First-principles data

Within DFT-r2SCAN, Mg3In11 (space group Immm) is found to have a states at the Fermi level per eV per atom of its element (In 5s) of 0.11 and a states at the Fermi level per eV per atom of its element (In 5p) of 0.34.
Within DFT-r2SCAN, VFeRh4Zn2 (space group P4/mmm) is found to have a states at the Fermi level per eV per atom of its element (V 3d) of 0.70, a states at the Fermi level per eV per atom of its element (Fe 3d) of 0.055, a states at the Fermi level per eV per atom of its element (Rh 4d) of 0.18 and a states at the Fermi level per eV per atom of its element (Zn 3d) of 0.005.
Within r2SCAN+rVV10, V3O2Te4 (space group C2/m) is found to have a states at the Fermi level per eV per atom of its element (V 3d) of 1.00, a states at the Fermi level per eV per atom of its element (O 2p) of 0.14, a states at the Fermi level per eV per atom of its element (Te 5s) of 0.009 and a states at the Fermi level per eV per atom of its element (Te 5p) of 0.23.
VCoGa (space group P63/mmc) was studied in DFT-r2SCAN, where its states at the Fermi level per eV per atom of its element (V 3d) equals 0.95, its states at the Fermi level per eV per atom of its element (Co 3d) equals 0.66, its states at the Fermi level per eV per atom of its element (Ga 4s) equals 0.005 and its states at the Fermi level per eV per atom of its element (Ga 4p) equals 0.13.